Calculated properties

HfZr2Ti3N6 [C2/m], (100) surface, 9.3 Å film by optB88-vdW (remark: doubtful: it includes the strain energy of another functional's geometry) -> surface energy 2.9 J/m2
Pt2GeSi [Pmma], (100) surface, 9.8 Å film by vdW-DF (remark: doubtful: it includes the strain energy of another functional's geometry) -> surface energy 0.4 J/m2
rhombohedral GeTe(11-20) slab, film 10.6 angstroms in thickness by RPBE -> surface energy 0.3 J/m2
rhombohedral InGaO3(0001) slab [R-3, rhombohedral], film 14.3 angstroms in thickness by DFT-PBE -> surface energy 1.0 J/m2
hexagonal WN(10-10) slab [P63mc, hexagonal], film 10.0 angstroms in thickness by DFT-PBEsol (remark: doubtful: the cells may differ in a second way, such as a distortion that only some of them made, so their differences needn't come from the stated change) -> surface energy 1.4 J/m2
hexagonal Sr3CrN3(0001) slab [P63/m, hexagonal], film 13.0 angstroms in thickness by DFT (r2SCAN) (remark: doubtful: a reported test of magnetic order or of stability may not show what is said of it) -> surface energy 0.7 J/m2
cubic SnO2(001) slab [Pa-3, cubic], film 10.2 angstroms in thickness by DFT-PBEsol -> surface energy 1.6 J/m2
orthorhombic CdBiS2Cl(001) slab [Pnma, orthorhombic], film 12.5 angstroms in thickness by SevenNet-0 (machine-learned potential) -> surface energy 0.3 J/m2
cotunnite (PbCl2), (010)-oriented surface, film 6.7 angstroms in thickness by DFT-PBEsol -> surface energy 0.2 J/m2
monoclinic AgAlSSe(010) slab [Cc, monoclinic], film 8.3 angstroms in thickness by DFT-PBE -> surface energy 0.4 J/m2
tetragonal CaNi2P2(100) slab [I4/mmm, tetragonal], film 5.8 angstroms in thickness by DFT-PBEsol -> surface energy 1.4 J/m2
rhombohedral LaY(10-10) slab [R-3m, rhombohedral], film 4.2 angstroms in thickness by DFT-PBE -> surface energy 1.0 J/m2
A7 Sb(11-20) slab, film 10.8 angstroms in thickness by DFT-PBEsol -> surface energy 0.5 J/m2
ε-Ag3Sn [Pmmn], (100) surface, 7.1 Å film by PBE+D3 (remark: doubtful: it includes the strain energy of another functional's geometry) -> surface energy 1.1 J/m2
B2 CoFe [Pm-3m], (110) surface, 9.9 Å film by DFT-PBEsol -> surface energy 2.7 J/m2
trigonal GaAlN2(11-20) slab [P3m1, trigonal], film 9.4 angstroms in thickness by DFT-PBE (remark: doubtful: it includes the strain energy of another functional's geometry) -> surface energy 2.0 J/m2